Simulation summary

Within r2SCAN+rVV10, MgSb (Pbca) is found to have a rigidity modulus of 20 GPa and a modulus of elasticity of 52 GPa.
orthorhombic Bi$_{2}$SiO$_{5}$ (Cmc2$_{1}$) was studied in r2SCAN+rVV10, where its rigidity modulus equals 53 GPa and its modulus of elasticity equals 133 GPa.
Within DFT-PBEsol, NaPtIr2O6 (Cmmm) is found to have a rigidity modulus of 76 GPa and a modulus of elasticity of 202 GPa.
Within r2SCAN+U, Sr2CuO3 (Immm) is found to have a rigidity modulus of 61 GPa and a modulus of elasticity of 154 GPa.
C49 HfSi$_{2}$ (Cmcm) was studied in DFT-r2SCAN, where its rigidity modulus equals 102 GPa and its modulus of elasticity equals 244 GPa.
Ti4VC4 (I4/m) was studied in DFT-r2SCAN, where its rigidity modulus equals 161 GPa and its modulus of elasticity equals 386 GPa.
HfZrO$_{3}$S (P2$_{1}$/c) was studied in DFT-r2SCAN, where its rigidity modulus equals 91 GPa and its modulus of elasticity equals 228 GPa.
Within DFT-PBEsol, Ho$_{5}$In$_{3}$Al (P6$_{3}$/mcm) is found to have a rigidity modulus of 36 GPa and a modulus of elasticity of 91 GPa.
Within DFT-r2SCAN, AlTi3N4 (Pm-3m) is found to have a rigidity modulus of 200 GPa and a modulus of elasticity of 487 GPa.
Pd$_{2}$AuZn (P4/mmm) was studied in DFT-r2SCAN, where its rigidity modulus equals 40 GPa and its modulus of elasticity equals 110 GPa.
orthorhombic Ca₃AgHClF₃ (Imm2, #44) was studied in DFT-r2SCAN, where its rigidity modulus equals 10 GPa and its modulus of elasticity equals 28 GPa.
Within DFT-r2SCAN, Li$_{7}$B$_{8}$C$_{8}$ (P$\bar{3}$m1) is found to have a rigidity modulus of 102 GPa and a modulus of elasticity of 248 GPa.
GaAlF$_{6}$ (C2/m) was studied in DFT-r2SCAN, where its rigidity modulus equals 56 GPa and its modulus of elasticity equals 122 GPa.
TlInS2-II (R-3m) was studied in DFT-PBEsol, where its rigidity modulus equals 25 GPa and its modulus of elasticity equals 66 GPa.
Ba$_{3}$YRuO$_{6}$ (R$\bar{3}$c) was studied in DFT-r2SCAN, where its rigidity modulus equals 49 GPa and its modulus of elasticity equals 128 GPa.
Within DFT-PBEsol, Cs$_{7}$Ag$_{3}$ (P$\bar{3}$m1) is found to have a rigidity modulus of 2 GPa and a modulus of elasticity of 6 GPa.